Crystal & Space group & Case & Theory & Remark & Result \\
\hline
an extra Al atom in amorphous SiOₓ with x = 1.75 & - & Fermi level at mid-gap & PBEsol on r²SCAN geometries & not checked against measurements; the glass is a bond-switching model & equilibrium charge state 1 e \\
an extra Mg atom in amorphous AlN & - & Fermi level at mid-gap & DD-PBE0 on r²SCAN geometries & not checked against measurements; a learned potential made the glass & equilibrium charge state 2 e \\
added Cu atom in a-MgAl2O4 & - & ε_F = E_g/2, referenced to the VBM & r²SCAN+rVV10 on r²SCAN geometries & not checked against measurements; a learned potential made the glass & equilibrium charge state 1 e \\
Cd interstitial in carbon-doped oxide (SiCOH) with CH3:Si = 2:3 & - & ε_F = E_g/2, referenced to the VBM & DD-PBE0 on r²SCAN geometries & not checked against measurements; the glass is a bond-switching model; no lower charge was tried & equilibrium charge state 0.00 e \\
silicon & #227 & interstitial fluorine atom at a 30° Shockley partial dislocation, Burgers vector 1/6⟨112⟩, line along ⟨110⟩, glide plane (111), core structure: glide set, with its core atoms paired along the line, one defect per 15.4 Å of line & HSE06 on r²SCAN geometries & not checked against measurements & equilibrium charge state q at the dislocation core for E_F = E_VBM + E_g/2 -1 e; lowest-formation-energy charge state in the bulk crystal, E_F at midgap 1 e; +1/-1 charge-state transition energy at the dislocation core, referenced to the bulk valence band edge 0.57 eV; bulk defect level (+1/-1) above E_v 0.83 eV \\
SiC & F-43m & N on C's site at the C core of the Lomer edge dislocation, Burgers vector 1/2⟨110⟩, line along ⟨110⟩, glide plane (001), core structure: 5/7 ring, one defect per 12.3 Å of line & HSE06 on r²SCAN geometries & not checked against measurements; the crystal between the cell's cores is strongly sheared & equilibrium charge state q at the dislocation core for E_F = E_VBM + E_g/2 1 e; lowest-formation-energy charge state in the bulk crystal, E_F at midgap 1 e \\
interstitial Ga in a-SiCN:H with 39 at.% H & - & ε_F = E_g/2, referenced to the VBM & r²SCAN+rVV10 on r²SCAN geometries & not checked against measurements; the glass is a bond-switching model & equilibrium charge state 1 e \\
an extra Ge atom in hydrogenated amorphous silicon carbonitride (SiCN:H) with 39% H & - & Fermi level at mid-gap & r²SCAN+rVV10 on r²SCAN geometries & not checked against measurements; the glass is a bond-switching model; no lower charge was tried & equilibrium charge state 0.00 e \\
an extra La atom in amorphous sp²-bonded BN & - & Fermi level at mid-gap & DD-PBE0 on r²SCAN geometries & not checked against measurements; the glass is a bond-switching model & equilibrium charge state 1 e \\
added Na atom in a-La2Si2O7 & - & ε_F = E_g/2, referenced to the VBM & r2SCAN meta-GGA & not checked against measurements; a learned potential made the glass & equilibrium charge state 1 e \\
an extra Mg atom in amorphous SiO2 with one OH group to six Si & - & Fermi level at mid-gap & PBEsol on r²SCAN geometries & not checked against measurements; the glass is a bond-switching model & equilibrium charge state 2 e \\
added Ir atom in a-Si3N4 & - & ε_F = E_g/2, referenced to the VBM & PBEsol on r²SCAN geometries & not checked against measurements; a learned potential made the glass; no lower charge was tried; the guest binds to a flaw of the glass in some cells; this method may prefer other sites & equilibrium charge state -1 e \\
an extra Al atom in amorphous HfSiO4 & - & Fermi level at mid-gap & HSE06 on r²SCAN geometries & not checked against measurements; a learned potential made the glass & equilibrium charge state 3 e \\
added tin atom in amorphous SiOₓ at x = 1.5 & - & ε_F = E_g/2, referenced to the VBM & DD-PBE0 on r²SCAN geometries & not checked against measurements; the glass is a bond-switching model; no lower charge was tried & equilibrium charge state 0.00 e \\
added Ru atom in a-Hf2Si2O5N2 & - & ε_F = E_g/2, referenced to the VBM & r²SCAN+rVV10 on r²SCAN geometries & not checked against measurements; a learned potential made the glass & equilibrium charge state 1 e \\
single Mo impurity in hydrogenated a-SiC with 42% H & - & ε_F = E_g/2, referenced to the VBM & PBEsol on r²SCAN geometries & not checked against measurements; the glass is a bond-switching model; no lower charge was tried & equilibrium charge state 0.00 e \\